Computed values

Q: What does PET-OMat-S (machine-learned potential) give for CoPd3Si8 in R-3m (remark: doubtful: it relaxed to a cell whose proportions differ from the given one's by over 8%)?
A: The elastic constant C44 is 36.09 GPa, the Poisson's ratio (Hill average) is 0.365, the longitudinal speed of sound in a polycrystal is 5.808 km/s, the transverse speed of sound in a polycrystal is 2.674 km/s and the elastic Debye temperature is 361.1 K.

Task: estimate the r2SCAN result for Ni2ZnTi in #225.
Answer: elastic constant C44 104.5 GPa and Poisson's ratio (Hill average) 0.355

Q: What does LDA give for SnZrO3 in Pm-3m (on the lattice of PbZrO3)?
A: The elastic constant C44 is 57.04 GPa, the Poisson's ratio (Hill average) is 0.305, the longitudinal speed of sound in a polycrystal is 6.756 km/s, the transverse speed of sound in a polycrystal is 3.578 km/s and the elastic Debye temperature is 495.6 K.

Q: What does PET-OMat-S (machine-learned potential) give for Ge3Si3N8 in R-3m?
A: The elastic constant C44 is 187.0 GPa.

Q: What does PBE give for Ru in #225?
A: The elastic constant C44 is 249.5 GPa, the Poisson's ratio (Hill average) is 0.245, the longitudinal speed of sound in a polycrystal is 6.794 km/s, the transverse speed of sound in a polycrystal is 3.946 km/s and the elastic Debye temperature is 543.1 K.
As measured, Ru (A3, P63/mmc) has a Debye temperature of 580 K. As measured, Ru (P63/mmc) has a longitudinal speed of sound of 6728 m/s (polycrystal, 293 K) and a transverse speed of sound of 3668 m/s (polycrystal, 293 K). As measured, Ru (hcp, P63/mmc) has a Poisson's ratio of 0.251.

Q: What does SevenNet-0 (machine-learned potential) give for CuMn2O3 in I4/mmm?
A: The elastic constant C44 is 41.57 GPa, the Poisson's ratio (Hill average) is 0.391, the longitudinal speed of sound in a polycrystal is 5.674 km/s, the transverse speed of sound in a polycrystal is 2.400 km/s and the elastic Debye temperature is 367.3 K.

Task: estimate the PET-OMat-S (machine-learned potential) result for InAlAs2 in #123.
Answer: elastic constant C44 19.17 GPa, Poisson's ratio (Hill average) 0.317, longitudinal speed of sound in a polycrystal 4.382 km/s, transverse speed of sound in a polycrystal 2.268 km/s and elastic Debye temperature 272.6 K

Q: What does EAM (force field) give for Ti2AgCu3 in #156?
A: The elastic constant C44 is 33.77 GPa and the Poisson's ratio (Hill average) is 0.361.

Q: What does r2SCAN give for zinc blende SnC in #216?
A: The elastic constant C44 is 124.1 GPa, the Poisson's ratio (Hill average) is 0.223, the Vickers hardness (empirical estimate) is 13.98 GPa, the longitudinal speed of sound in a polycrystal is 6.212 km/s, the transverse speed of sound in a polycrystal is 3.707 km/s and the elastic Debye temperature is 483.7 K.

Q: What does SevenNet-l3i5 (machine-learned potential) give for AlNbCSi in R3m (remark: doubtful: it relaxed to a cell whose proportions differ from the given one's by over 8%)?
A: The elastic constant C44 is 38.54 GPa, the Poisson's ratio (Hill average) is 0.363, the longitudinal speed of sound in a polycrystal is 7.003 km/s, the transverse speed of sound in a polycrystal is 3.247 km/s and the elastic Debye temperature is 460.2 K.

Task: estimate the PET-MAD-S 1.6+D3(BJ) (machine-learned potential) result for BaCd2CSe in P3m1.
Answer: elastic constant C44 36.93 GPa, Poisson's ratio (Hill average) 0.264, longitudinal speed of sound in a polycrystal 3.984 km/s, transverse speed of sound in a polycrystal 2.255 km/s and elastic Debye temperature 261.2 K

Q: What does PET-OMAD-S (machine-learned potential) give for Cd3SnTe4 in P4/mmm?
A: The elastic constant C44 is 15.34 GPa, the Poisson's ratio (Hill average) is 0.303, the longitudinal speed of sound in a polycrystal is 3.305 km/s, the transverse speed of sound in a polycrystal is 1.758 km/s and the elastic Debye temperature is 193.0 K.